Computed values

The initial uptake of SnCl4 with no inhibitor on Si(110), with one H on each top Si atom versus amorphous SiO2 with 4.1 OH per nm² (precursor supplied at 10 Pa) was studied in transition-state theory on rev-vdW-DF2//r2SCAN+rVV10 (no better than guessing on published processes) (remark: this method missed its lab check on sticking probabilities; first steps on ideal surfaces, not a film's selectivity; one patch of a glass that a learned potential made; the limits are for a further step that takes 1 s or no time; the slab has a lower form; this approach missed its lab check on selectivity; uptake on SiO2 may be too low), where its lower limit of log10 of the uptake rate on H-terminated Si(110) over that on SiO2 (250 °C) equals -12.0, its lower limit of log10 of the uptake rate on H-terminated Si(110) over that on SiO2 (400 °C) equals -9.2, its lower limit of log10 of the uptake rate on H-terminated Si(110) over that on SiO2 (550 °C) equals -7.4, its upper limit of log10 of the uptake rate on H-terminated Si(110) over that on SiO2 (250 °C) equals -7.8, its upper limit of log10 of the uptake rate on H-terminated Si(110) over that on SiO2 (400 °C) equals -5.9 and its upper limit of log10 of the uptake rate on H-terminated Si(110) over that on SiO2 (550 °C) equals -4.7.